Calculated properties

[r2SCAN+rVV10] β-Si3N4(0001) with 6.0 NH2 and 6.0 NH per nm², band of the symmetric N-H stretch of hydrogen-bonded NH2 bonded to Si (the lower in wavenumber of 2 such; 2 modes per cell) at the reacting site after the step N-MoF5* + N2H4 → N-MoF4(NHNH2)* + HF (earlier: MoF6 binds at N-H and loses F as HF; one surface proton had also moved), 1.5 nm² cell (remark: not checked against measurements; the product may have lower forms): infrared intensity per cell for polarization perpendicular to the surface = 16 km/mol
[DFT-PBEsol] α-cristobalite SiO2(101) surface with 4.9 single silanol groups per nm², band of the skeletal bend at C bonded to Mo and O (mixed with the skeletal bend at Mo bonded to five C and O; antisymmetric Mo-C stretch of C bonded to Mo and O; the 4th highest in wavenumber of 4 such; 5 modes per cell) at the reacting site after the step Mo(CO)6 → Mo(CO)5* + CO, cell area 1.6 nm² (remark: not checked against measurements; the product may have lower forms; less sure, as it couples to atoms that were held): infrared intensity per cell for polarization perpendicular to the surface = 5.5 km/mol
[DFT-PBEsol] Ge(100)-(2×1):H,OH (one of each per dimer, OH at the same end of every dimer in a row), band of the Ge-O stretch of OH bonded to Ge (one mode per cell) at the reacting site after the step O-H* + Hf(NMe2)4 → O-Hf(NMe2)3* + HNMe2, cell area 1.3 nm² (remark: not checked against measurements; the product may have lower forms; rough, from few k-points): in-plane IR intensity per cell (x + y) = 22 km/mol
[DFT-PBEsol] Si(001)-2×1 with adsorbed H on all spectator sites, band of the antisymmetric Si-H stretch of SiH3 bonded to Ge (2 modes per cell) at the reacting site after the step Si2H6(g) → SiH3* + SiH3* (at the two atoms of one dimer (bare Si and bare Ge)), cell area 2.4 nm² (remark: not checked against measurements; the product may have lower forms): infrared intensity per cell for polarization perpendicular to the surface = 8.9 km/mol
[DFT-PBEsol] hydroxylated wurtzite ZnO(10-10), with 3.0 terminal OH, 3.0 bridging OH and 3.0 H2O per nm², band of the O-H stretch of OH bonded to Zn (4 modes per cell), 1.3 nm² cell (remark: not checked against measurements): infrared intensity per cell for polarization perpendicular to the surface = 53 km/mol
[rev-vdW-DF2] Co(0001), with a full layer of H in fcc hollows, band of the in-plane vibration of H bonded to three Co (mixed with the up-and-down vibration of H bonded to three Co; the highest in wavenumber of 4 such; 6 modes per cell), cell area 0.8 nm² (remark: not checked against measurements): infrared intensity per cell for polarization perpendicular to the surface = 0.0 km/mol
[rev-vdW-DF2] TiN(111), with a full layer of O in the places of the next N, band of the symmetric Ti-O stretch of O bonded to three Ti (the highest in wavenumber of 3 such; one mode per cell), cell area 0.9 nm² (remark: not checked against measurements; an idealized termination): infrared intensity per cell for polarization perpendicular to the surface = 120 km/mol
[r2SCAN+rVV10] hydroxylated (-111) surface of monoclinic HfO2 with 2.3 terminal OH/nm² and 2.3 bridging OH/nm², band of the symmetric W-F stretch of F bonded to W (mixed with the bend of OH bonded to two Hf; one mode per cell) at the reacting site after the step O-H* + WF6 → O-WF5* + HF, cell area 1.3 nm² (remark: not checked against measurements; the product may have lower forms): infrared intensity per cell for polarization perpendicular to the surface = 23 km/mol
[r2SCAN+rVV10] hydroxylated (111) surface of bixbyite In2O3 with a bridging OH density of 3.4 nm⁻², band of the bend of OH bonded to three In (the lower in wavenumber of 2 such; one mode per cell) at the reacting site after the step O-H* + MoO2Cl2 → O-MoO2Cl* + HCl, cell area 1.8 nm² (remark: not checked against measurements; the product may have lower forms): infrared intensity per cell for polarization perpendicular to the surface = 2.0 km/mol
[DFT-PBEsol] AlN(10-10) surface with each top-layer Al capped by one NH2 and each top-layer N by one H, band of the bend of NH bonded to Al and Si (the higher in wavenumber of 2 such; one mode per cell) at the reacting site after the step N-H* + SiMe3(NMe2) → N-SiMe3* + HNMe2, cell area 0.9 nm² (remark: not checked against measurements; the product may have lower forms): infrared intensity per cell for polarization perpendicular to the surface = 37 km/mol
[DFT-PBEsol] hydroxylated MgO(111), with 13.1 bridging OH per nm², band of the symmetric Mo-O stretch of O bonded to Mo (one mode per cell) at the reacting site after the step O-H* + MoO2Cl2 → O-MoO2Cl* + HCl, 0.9 nm² cell (remark: not checked against measurements; the product may have lower forms; rough, from few k-points): in-plane IR intensity per cell (x + y) = 76 km/mol
[r2SCAN+rVV10] α-Al2O3(0001) (hydroxylated, bridging OH: 15.3 nm⁻²), band of the skeletal bend at Al bonded to six O (mixed with the Hf-O stretch of O bonded to two Al and Hf; Al-O stretch of O bonded to two Al and Hf; one mode per cell) at the reacting site before the step O-H* + O-HfCl3* → (O)2HfCl2* + HCl (earlier: HfCl4 binds at O-H and loses Cl as HCl), cell area 1.4 nm² (remark: not checked against measurements): infrared intensity per cell for polarization perpendicular to the surface = 95 km/mol
[rev-vdW-DF2] clean GaN(0001)-2×2 with Ga adatoms, band of the symmetric stretch of H bonded to two Ga (mixed with the antisymmetric stretch of H bonded to two Ga; one mode per cell) at the reacting site after the step H2O(g) → OH* + H* (at an adatom and the nearest rest atom (bare Ga and bare Ga)), cell area 1.0 nm² (remark: not checked against measurements; the product may have lower forms): infrared intensity per cell for polarization perpendicular to the surface = 1.2 km/mol
[rev-vdW-DF2] clean Si0.75Ge0.25(001)-2×1, band of the scissor of SiH2 bonded to Si (mixed with the scissor of SiH2 bonded to two Si; one mode per cell) at the reacting site after the step Si2H6(g) → Si2H5* + H* (at the two atoms of one dimer (bare Si and bare Si)), 2.4 nm² cell (remark: not checked against measurements; the product may have lower forms): infrared intensity per cell for polarization perpendicular to the surface = 1.9 km/mol